Computed values

| formula | symmetry | case | theory | energy relative to the unstrained cell [meV/atom] | uniaxial stress, positive in tension [GPa] |
|---|---|---|---|---|---|
| K3RbGe2As4 | Cm, no. 8 | -2% axial strain in the [100] direction | DFT-r2SCAN | 1.302 | -0.654 |